Calculated properties

PET-OMat-S (machine-learned potential) predicts that a neutral vacant vanadium site (site 2 of 2) in V5MnSi2 in P-4m2 (32-atom supercell, referenced to the pure elements) has an E_f of 2.34 eV.
DFT-PBEsol predicts that a neutral vanadium antisite on the titanium site in TiTaV2O6 in R3 (40-atom supercell, referenced to the pure elements) (remark: doubtful) has an E_f of 1.69 eV.
r2SCAN+rVV10 predicts that a neutral indium antisite on the arsenic site (site 2 of 2) in In6P2As3Sb in P-4m2 (24-atom supercell, referenced to the pure elements) has an E_f of 2.43 eV.
DFT-r2SCAN gives a neutral indium antisite on the scandium site (site 2 of 2) in Sc2InN3 in C2/c (36-atom supercell, referenced to the pure elements) an E_f of 4.64 eV.
DFT-PBEsol gives a neutral germanium antisite on the silicon site in HfGe3Si2N8 in C2/m (28-atom supercell, referenced to the pure elements) an E_f of 2.35 eV.
r2SCAN+rVV10 predicts that a neutral vacant sodium site (site 2 of 2) in Na2ScCrSe4 in P2/m (32-atom supercell, referenced to the pure elements) (remark: doubtful: it includes the strain energy of another functional's geometry) has an E_f of 3.01 eV.
r2SCAN+SOC predicts that a neutral sulfur antisite on the cadmium site (site 4 of 5) in ordered CdS0.6Te0.4 in Cm (30-atom supercell, referenced to the pure elements) (remark: doubtful: it includes the strain energy of another functional's geometry) has an E_f of 2.70 eV.
TM gives a neutral Te-on-Sc antisite (next to 3 As and 3 Te) in Sc3As2Te in P63/mmc (48-atom cell, from the pure elements) (remark: doubtful: it includes the strain energy of another functional's geometry) an E_f of 4.49 eV.
r2SCAN-L gives a neutral ruthenium antisite on the zirconium site in ZrRuPdGa in I-4m2 (32-atom supercell, referenced to the pure elements) (remark: doubtful: it includes the strain energy of another functional's geometry) an E_f of 2.26 eV.
DFT (LDA) predicts that a neutral H interstitial in Ag2TeS in Cmc21 (32-atom cell, from the pure elements) (remark: doubtful: it includes the strain energy of another functional's geometry) has an E_f of 0.02 eV.
PET-OMat-S (machine-learned potential) gives a neutral Al-on-Ti antisite in Ti6Al2N in P-3m1 (27-atom cell, from the pure elements) an E_f of 0.39 eV.
SevenNet-0 (machine-learned potential) gives a neutral vacant lead site in Zr5Pb3O in P63/mcm (36-atom supercell, referenced to the pure elements) an E_f of 1.96 eV.
DFT-r2SCAN gives a neutral vacant indium site (site 1 of 2) in ordered In0.625Ga0.375Te in I4/mmm (32-atom supercell, referenced to the pure elements) an E_f of 0.47 eV.
DFT-PBEsol gives a neutral Cu interstitial in Ga4Al3Sb7 in R3 (28-atom cell, from the pure elements) an E_f of 1.57 eV.
DFT-PBEsol gives a neutral phosphorus antisite on the indium site (next to 3 P and 1 Sb) in In2GaPSb2 in P3m1 (24-atom supercell, referenced to the pure elements) an E_f of 2.04 eV.
DFT-r2SCAN gives a neutral Cd-on-Mg antisite (site 3 of 3) in Mg3CdZn2Te6 in Cm (36-atom cell, from the pure elements) an E_f of 0.99 eV.
MACE-MPA-0 (machine-learned potential) gives a neutral vacant scandium site (next to 4 Sc and 8 Y) in Y5Sc3 in P4mm (32-site supercell, μ_Y at the Y-rich limit) an E_f of 1.79 eV.
MACE-MPA-0 (machine-learned potential) gives a neutral vacant lithium site (site 2 of 3) in Li3BiO4 in P2/c (32-atom supercell, referenced to the pure elements) an E_f of 4.02 eV.
DFT-HSE06 predicts that a neutral tantalum self-interstitial in TaW3S3Se5 in Cm (24-atom supercell, referenced to the pure elements) (remark: doubtful: it includes the strain energy of another functional's geometry) has an E_f of 1.58 eV.
DFT-PBEsol gives a neutral platinum antisite on the zinc site (5-fold site) in Sr2PtZn3Ga4 in P-4m2 (30-atom supercell, referenced to the pure elements) (remark: doubtful) an E_f of -1.41 eV.
DFT-HSE06 predicts that a neutral tin antisite on the titanium site in ScTiSnN in P-3m1 (32-atom supercell, referenced to the pure elements) (remark: doubtful: it includes the strain energy of another functional's geometry) has an E_f of 4.95 eV.
DFT-HSE06 gives a neutral tin antisite on the silicon site (site 4 of 5) in Sn7Si5 in Pm (24-site supercell, μ_Si at the Si-rich limit) (remark: doubtful: it includes the strain energy of another functional's geometry) an E_f of -0.37 eV.
DFT-r2SCAN predicts that a neutral gallium self-interstitial in GaAl2P2Sb in Cm (54-atom supercell, referenced to the pure elements) (remark: doubtful) has an E_f of 3.04 eV.
PET-OMAD-S (machine-learned potential) predicts that a neutral copper antisite on the scandium site in ScCu4ZnAl2 in P4/mmm (32-atom supercell, referenced to the pure elements) has an E_f of 1.33 eV.